Computed values

We ran PBEsol at r2SCAN's lattice on the Li$_{Ga}$-Sn$_{Ga}$ complex in wurtzite gallium nitride (charge 0, C1 symmetry, local vibrational mode: the 3rd highest of 5, in a phonon gap) (remark: its lab check passed, but had no case like this) and found that its harmonic wavenumber is 390 cm-1.
When Mo$_{Be}$ in alpha-beryllium oxide is calculated with DD-RSH-CAM (remark: less sure for a partly filled d or f shell; the host's gap may be too wide), the transition level above valence band (0/-1) is 8.20 eV, the transition level below conduction band (0/-1) is 3.48 eV, the transition level above valence band (-1/-3) is 10.10 eV and the transition level below conduction band (-1/-3) is 1.57 eV.